an isolated pair of neutral Mn and W atoms, lowest electronic state found, classical scattering by the repulsive part of the potential, by centre-of-mass energy | scalar-relativistic PBE0 (remark: not checked against measurements) | MTCS at 100 eV: 3.81 Å² | MTCS at 300 eV: 2.56 Å² | MTCS at 1000 eV: 1.52 Å² | MTCS at 3000 eV: 0.840 Å²
two-atom system of uncharged H and Fe in free space, lowest electronic state found, classical scattering, repulsive part of the potential, vs. center-of-mass energy | scalar-relativistic CCSD(T) (remark: not checked against measurements; less sure, as one determinant describes the pair poorly) | MTCS at 100 eV: 0.745 Å² | MTCS at 300 eV: 0.348 Å² | MTCS at 1000 eV: 0.121 Å² | MTCS at 3000 eV: 0.0347 Å²
two-atom system of uncharged Ir and Hg in free space, lowest electronic state found, classical scattering, repulsive part of the potential, vs. center-of-mass energy | scalar-relativistic MP2 (remark: not checked against measurements; less sure, as one determinant describes the pair poorly) | MTCS at 100 eV: 5.87 Å² | MTCS at 300 eV: 3.90 Å²
two-atom system of uncharged B and La in free space, lowest electronic state found, classical scattering, repulsive part of the potential, vs. center-of-mass energy | scalar-relativistic CCSD(T) (remark: not checked against measurements) | MTCS at 100 eV: 2.88 Å² | MTCS at 300 eV: 1.59 Å²
two-atom system of uncharged Mo and Ag in free space, lowest electronic state found, classical scattering, repulsive part of the potential, vs. center-of-mass energy | scalar-relativistic LDA (remark: not checked against measurements) | MTCS at 100 eV: 4.79 Å² | MTCS at 300 eV: 3.10 Å² | MTCS at 1000 eV: 1.80 Å² | MTCS at 3000 eV: 0.979 Å²
two-atom system of uncharged S and In in free space, lowest electronic state found, classical scattering, repulsive part of the potential, vs. center-of-mass energy | scalar-relativistic LDA (remark: not checked against measurements; the basis may hold a barely bound electron too tightly) | MTCS at 3000 eV: 0.620 Å²
two-atom system of uncharged Mn and As in free space, lowest electronic state found, classical scattering, repulsive part of the potential, vs. center-of-mass energy | scalar-relativistic ωB97M-V (remark: not checked against measurements) | MTCS at 100 eV: 3.73 Å² | MTCS at 300 eV: 2.30 Å² | MTCS at 1000 eV: 1.19 Å² | MTCS at 3000 eV: 0.597 Å²
isolated Kr⁰–Kr⁰ atom pair, lowest electronic state found, classical scattering, repulsive part of the potential, vs. center-of-mass energy | scalar-relativistic ωB97M-V (remark: the same calculation in r2SCAN missed its lab check on noble gases' repulsion below 80 eV) | MTCS at 100 eV: 5.18 Å² | MTCS at 300 eV: 2.96 Å² | MTCS at 1000 eV: 1.51 Å² | MTCS at 3000 eV: 0.789 Å²
two-atom system of uncharged H and Mn in free space, lowest electronic state found, classical scattering, repulsive part of the potential, vs. center-of-mass energy | scalar-relativistic CCSD(T) (remark: not checked against measurements; less sure, as one determinant describes the pair poorly) | MTCS at 100 eV: 0.767 Å² | MTCS at 300 eV: 0.353 Å² | MTCS at 1000 eV: 0.119 Å² | MTCS at 3000 eV: 0.0335 Å²
two-atom system of uncharged Li and Xe in free space, lowest electronic state found, classical scattering, repulsive part of the potential, vs. center-of-mass energy | scalar-relativistic r²SCAN (remark: not checked against measurements) | MTCS at 100 eV: 2.52 Å² | MTCS at 300 eV: 1.27 Å² | MTCS at 1000 eV: 0.522 Å² | MTCS at 3000 eV: 0.206 Å²
two-atom system of uncharged Al and K in free space, lowest electronic state found, classical scattering, repulsive part of the potential, vs. center-of-mass energy | scalar-relativistic ωB97M-V (remark: not checked against measurements) | MTCS at 100 eV: 3.37 Å² | MTCS at 300 eV: 1.72 Å² | MTCS at 1000 eV: 0.749 Å² | MTCS at 3000 eV: 0.316 Å²
an isolated pair of neutral Cr and Ge atoms, lowest electronic state found, classical scattering by the repulsive part of the potential, by centre-of-mass energy | scalar-relativistic ωB97M-V (remark: not checked against measurements) | MTCS at 100 eV: 3.68 Å² | MTCS at 300 eV: 2.24 Å² | MTCS at 1000 eV: 1.14 Å² | MTCS at 3000 eV: 0.580 Å²
two-atom system of uncharged Tc and Sn in free space, lowest electronic state found, classical scattering, repulsive part of the potential, vs. center-of-mass energy | scalar-relativistic r²SCAN (remark: not checked against measurements) | MTCS at 100 eV: 5.31 Å² | MTCS at 300 eV: 3.36 Å² | MTCS at 1000 eV: 1.88 Å² | MTCS at 3000 eV: 1.03 Å²
two-atom system of uncharged Ni and Pt in free space, lowest electronic state found, classical scattering, repulsive part of the potential, vs. center-of-mass energy | scalar-relativistic LDA (remark: not checked against measurements) | MTCS at 100 eV: 4.19 Å² | MTCS at 300 eV: 2.76 Å² | MTCS at 1000 eV: 1.60 Å² | MTCS at 3000 eV: 0.907 Å²
two-atom system of uncharged B and As in free space, lowest electronic state found, classical scattering, repulsive part of the potential, vs. center-of-mass energy | scalar-relativistic PBE0 (remark: not checked against measurements) | MTCS at 100 eV: 2.12 Å² | MTCS at 300 eV: 1.13 Å² | MTCS at 1000 eV: 0.516 Å² | MTCS at 3000 eV: 0.206 Å²
two-atom system of uncharged Lu and Tl in free space, lowest electronic state found, classical scattering, repulsive part of the potential, vs. center-of-mass energy | scalar-relativistic LDA (remark: not checked against measurements) | MTCS at 100 eV: 5.72 Å² | MTCS at 300 eV: 3.73 Å² | MTCS at 1000 eV: 2.21 Å² | MTCS at 3000 eV: 1.30 Å²
an isolated pair of neutral Li and Ca atoms, lowest electronic state found, classical scattering by the repulsive part of the potential, by centre-of-mass energy | scalar-relativistic Hartree-Fock (remark: not checked against measurements) | MTCS at 100 eV: 1.78 Å² | MTCS at 300 eV: 0.774 Å² | MTCS at 1000 eV: 0.290 Å² | MTCS at 3000 eV: 0.0965 Å²
isolated Os⁰–Os⁰ atom pair, lowest electronic state found, classical scattering, repulsive part of the potential, vs. center-of-mass energy | scalar-relativistic CCSD(T) (remark: not checked against measurements) | MTCS at 100 eV: 5.15 Å²
two-atom system of uncharged Si and Pt in free space, lowest electronic state found, classical scattering, repulsive part of the potential, vs. center-of-mass energy | scalar-relativistic PBE0 (remark: not checked against measurements) | MTCS at 100 eV: 3.90 Å² | MTCS at 300 eV: 2.48 Å² | MTCS at 1000 eV: 1.31 Å² | MTCS at 3000 eV: 0.663 Å²
two-atom system of uncharged Na and Fe in free space, lowest electronic state found, classical scattering, repulsive part of the potential, vs. center-of-mass energy | scalar-relativistic PBE0 (remark: not checked against measurements) | MTCS at 100 eV: 2.75 Å² | MTCS at 300 eV: 1.52 Å² | MTCS at 1000 eV: 0.704 Å² | MTCS at 3000 eV: 0.325 Å²
an isolated pair of neutral V and Ta atoms, lowest electronic state found, classical scattering by the repulsive part of the potential, by centre-of-mass energy | scalar-relativistic ωB97M-V (remark: not checked against measurements) | MTCS at 100 eV: 3.84 Å² | MTCS at 300 eV: 2.54 Å² | MTCS at 1000 eV: 1.48 Å² | MTCS at 3000 eV: 0.801 Å²
two-atom system of uncharged Na and Kr in free space, lowest electronic state found, classical scattering, repulsive part of the potential, vs. center-of-mass energy | scalar-relativistic PBE0 (remark: not checked against measurements) | MTCS at 100 eV: 3.34 Å² | MTCS at 300 eV: 1.84 Å² | MTCS at 1000 eV: 0.905 Å² | MTCS at 3000 eV: 0.408 Å²
two-atom system of uncharged Cs and La in free space, lowest electronic state found, classical scattering, repulsive part of the potential, vs. center-of-mass energy | scalar-relativistic CCSD(T) (remark: not checked against measurements; less sure, as one determinant describes the pair poorly) | MTCS at 100 eV: 7.03 Å² | MTCS at 300 eV: 4.22 Å²
two-atom system of uncharged Mn and Lu in free space, lowest electronic state found, classical scattering, repulsive part of the potential, vs. center-of-mass energy | scalar-relativistic LDA (remark: not checked against measurements) | MTCS at 100 eV: 3.74 Å² | MTCS at 300 eV: 2.49 Å² | MTCS at 1000 eV: 1.47 Å² | MTCS at 3000 eV: 0.812 Å²